Calculated properties

r2SCAN gives ScNiAl in Pnma a transport spin polarization (negative if minority spins dominate) of 0.00 %, a lowest plasma frequency ω_p along any direction of 2.78 eV, a max. eigenvalue of the ω_p tensor of 3.89 eV, a resistivity–mean free path product of 17.4 10⁻¹⁶ Ω m², a ρλ along the best axis of 14.2 10⁻¹⁶ Ω m² and a ρλ figure of merit along the least favorable axis of 23.9 10⁻¹⁶ Ω m².

PBEsol predicts that CoPdSi in F-43m has a volume of 13.4 Å³/atom.

HSE06 gives BaCu2O4 in P2/m a calculated E_g (direct) of 3.11 eV.

r2SCAN gives Nb3Bi2N in I4/mmm a rigidity modulus of 28 GPa and an elastic modulus (E) of 71 GPa.

r²SCAN+U predicts that VP2O7 in P2_1 has an incompressibility of 71 GPa.

r²SCAN+rVV10 predicts that TeSe2 in C2 has a calculated density of 5.47 g/cm^3, a ΔE vs. competing phases of -5 meV/atom and a cohesive energy of 2.63 eV per atom.

r²SCAN+D4 gives Sc6NbTe7I7 in R32 (remark: the magnetic order is undecided) a largest site-resolved magnetic moment of 1.33 Bohr magnetons, a net magnetization of 0.03 T and an E(lowest non-FM order) − E(FM) of 0.0 meV per magnetic atom.

r²SCAN+U gives the (1-11) surface of Y5V2O12 in P-1 a surface energy of 1.03 J m-2.

r2SCAN predicts that Ni5Al4Ge2 in P-3m1 has a volume of 12.6 Å³/atom.

r2SCAN gives Sr5Ce2O8 in Cmcm a rigidity modulus of 34 GPa and an elastic modulus (E) of 91 GPa.

r2SCAN predicts that ReRh in Pmma has a root mean square Fermi velocity of 6.34 10⁵ m/s, an ω_p (E ∥ a) of 5.98 eV, a b-axis plasma energy ħω_p of 6.76 eV and a plasma energy along the c direction of 4.54 eV.

r2SCAN gives B4As3P in I-42m a calculated band gap of 1.34 eV.